DFT results

Crystal  Symmetry  Theory  Valence-band spin splitting [meV]  Magnitude of the conduction-band spin splitting [meV]
CeHfGe2O8  I-4m2  r2SCAN+SOC  0.00  11